First-principles data

Crystal & Symmetry & Method & Bulk elastic modulus [GPa] \\
\hline
BaSr2In4O9 & R32 & SevenNet-l3i5 (machine-learned potential) & 110 \\
Y$_{4}$Sn$_{2}$N & No. 139 & PET-OMAD-S (machine-learned potential) & 78 \\
KTlIn$_{2}$Cl$_{4}$ & No. 10 & DFT-PBEsol & 22 \\
MgCdSi$_{2}$SbAs$_{3}$ & No. 1 & DFT-PBEsol & 60 \\
Be$_{4}$Se$_{3}$O & No. 215 & PET-OMat-S (machine-learned potential) & 95 \\
SrCaCd$_{2}$ & No. 225 & DFT-PBEsol & 32 \\
Sc$_{2}$InYN$_{4}$ & No. 65 & DFT-PBEsol & 191 \\
Y$_{3}$HfZr$_{2}$P$_{6}$ & No. 12 & DFT-PBEsol & 119 \\